First-principles data

amorphous indium gallium zinc oxide with an atomic ratio of In:Ga:Zn = 5:1:3, Zn atom (neighbours O at 1.93, 2.02 and 2.06 Å; H at 1.64 Å; nearest metal Zn at 2.74 Å; 1.64 Å from the defect) at an O vacancy holding one H (charge +1; as H on metal; the missing O was bonded to 2 In and 2 Zn; nearest metals Zn at 1.7 Å, In at 2.5 Å, In at 2.7 Å, Zn at 2.8 Å and Ga at 3.1 Å)
functional: HSE06 ΔSCF on r²SCAN geometries
remark: not checked against measurements; a learned potential made the glass; includes a lasting rearrangement of the glass; without the cell's charged background, about 0.2 eV higher per unit of positive charge
Zn 2p BE shift vs. mean Zn BE of the defect-free film: 0.35 eV

IGZO (No. 10), pair made of an interstitial hydrogen atom and aluminum substituting for gallium, Ga and Zn ordered in rows, charge +1, atom: Zn with 5 O at 1.93 to 2.25 Å, 2.2 Å from the defect
functional: r²SCAN ΔSCF
remark: such values missed their lab check, which had only other elements
Zn 2p core-level shift (CLS) referenced to the ideal bulk crystal: 0.71 eV
initial-state contribution to the Zn 2p core-level shift relative to the perfect crystal: 0.69 eV
final-state contribution to the Zn 2p core-level shift relative to the perfect crystal: 0.02 eV